Crystal & System & Theory & Remark & Bader effective charge of ruthenium in the ground state [e] & q_Bader(Ru) with the core hole (hole charge included) [e] & Range of initial-state Ru 3d5/2 core-level shifts among like atoms (max − min) [eV] \\
\hline
Ru(0001), with a quarter layer of O in hcp hollows (2×2) & surface Ru atom (bonded to H and 9 Ru, and to Si of the adsorbate; 1.1 Å below the adsorbate-free surface's top heavy atom; one of 4 alike) beside reacted Si2H6 (split into 2 × SiH2 (on O and Ru) and 2 × H (on Ru)), coverage 0.99 per nm² & r²SCAN on r²SCAN+rVV10 geometries & other products may be lower & -0.10 & -0.39 & 0.13 \\